Computed values

HZO (Pc, monoclinic), Ti–Y defect pair (Ti_Hf–Y_Zr), polar orthorhombic phase, Hf and Zr in alternate (001) planes, charge 0, spin 1/2, about C1 symmetry, nucleus: O with 2 Hf at 2.02 to 2.19 Å and 1 Zr at 2.16 Å, 4.96 Å from the atom with the most spin; r2SCAN on HSE06 geometries (remark: a lower, rearranged state exists); oxygen-17 quadrupole coupling constant (QCC) 1.61 MHz; N↑ − N↓ in the atom's Voronoi cell 0.030 electrons
gallium nitride, Fe–P defect pair (Fe_Ga–P_N), charge +1, spin 2, about C3v symmetry, nucleus: Fe with 3 N at 1.91 Å and 1 P at 2.22 Å, part of the defect and with the most spin; r2SCAN on HSE06 geometries (remark: transition-metal guests' couplings missed their lab check; may be spin-contaminated; the orbital term is left out, and may be large); isotropic component of the ⁵⁷Fe A tensor -6.45 MHz; anisotropic ⁵⁷Fe hyperfine coupling constant b (A∥ = a + 2b) -3.24 MHz